Calculated properties

r²SCAN+U gives Ca4MgNi3Si8O24 (space group C2) (remark: without LO-TO splitting) an ω_max(Γ) of 1061 cm^-1.
DFT-r2SCAN predicts that μ-Ta₇Fe₆ (remark: without LO-TO splitting) has an ω_max(Γ) of 338 cm^-1.
r²SCAN+U predicts that rhombohedral Mn₃WO₆ (space group R3̄) (remark: without LO-TO splitting) has an ω_max(Γ) of 806 cm^-1.
DFT-r2SCAN gives trigonal Li₂NbF₆ (space group P3̄1m) (remark: without LO-TO splitting) an ω_max(Γ) of 595 cm^-1.